{"compound": "indium(II) sulfide (InS)", "space_group": "R3m", "system": "-2.4% biaxial strain parallel to (0001)", "method": "rev-vdW-DF2", "energy relative to the unstrained cell [meV/atom]": 9.257, "mean in-plane stress, positive in tension [GPa]": -2.320}
{"compound": "β-dimagnesium silicide", "system": "-2% biaxial strain parallel to (111)", "method": "TM", "energy relative to the unstrained cell [meV/atom]": 7.714, "mean in-plane stress, positive in tension [GPa]": -3.027}
{"compound": "NaHClBr", "space_group": "Cm", "system": "+0.75% biaxial strain parallel to (100)", "method": "r²SCAN+D3(BJ)", "energy relative to the unstrained cell [meV/atom]": -0.200, "mean in-plane stress, positive in tension [GPa]": -0.173}
{"compound": "Cd2GeSe4", "space_group": "I-42m", "system": "+2.4% equibiaxial strain in (001), other strain components zero", "method": "MACE-MPA-0 (machine-learned potential)", "energy relative to the unstrained cell [meV/atom]": 5.081, "mean in-plane stress, positive in tension [GPa]": 1.074}
{"compound": "SnPtScLi", "space_group": "F-43m", "system": "+3% biaxial strain parallel to (001)", "method": "MACE-MPA-0 (machine-learned potential)", "energy relative to the unstrained cell [meV/atom]": 10.11, "mean in-plane stress, positive in tension [GPa]": 3.147}
{"compound": "Al2GaN3", "space_group": "I-4m2", "system": "+0.8% [100] uniaxial strain", "method": "PET-OMat-S (machine-learned potential)", "energy relative to the unstrained cell [meV/atom]": 0.654, "uniaxial stress, positive in tension [GPa]": 2.386}
{"compound": "InScS2", "space_group": "P63/mmc", "system": "-4.5% biaxial strain parallel to (0001)", "method": "HSE", "energy relative to the unstrained cell [meV/atom]": 34.33, "mean in-plane stress, positive in tension [GPa]": -5.831}
{"compound": "ordered InP0.5As0.5", "space_group": "P3m1", "system": "-1.2% biaxial strain parallel to (0001)", "method": "GFN1-xTB (tight binding)", "energy relative to the unstrained cell [meV/atom]": 2.687, "mean in-plane stress, positive in tension [GPa]": -1.303}
{"compound": "zincblende aluminium nitride", "system": "-1.5% [111] uniaxial strain", "method": "GGA-PBEsol", "energy relative to the unstrained cell [meV/atom]": 3.115, "uniaxial stress, positive in tension [GPa]": -6.258}
{"compound": "GaAl2As3", "space_group": "P3m1", "system": "+1% biaxial strain in the (10-10) plane", "method": "PET-MAD-S 1.6 (machine-learned potential)", "energy relative to the unstrained cell [meV/atom]": 2.090, "mean in-plane stress, positive in tension [GPa]": 1.399}
{"compound": "cubic caesium silver bismuth chloride", "system": "-0.8% biaxial strain parallel to (001)", "method": "LDA", "energy relative to the unstrained cell [meV/atom]": 1.305, "mean in-plane stress, positive in tension [GPa]": -0.649}
{"compound": "Be2STe", "space_group": "I-42d", "system": "+1.2% biaxial strain in the (001) plane", "method": "GAM", "energy relative to the unstrained cell [meV/atom]": 1.907, "mean in-plane stress, positive in tension [GPa]": 1.432}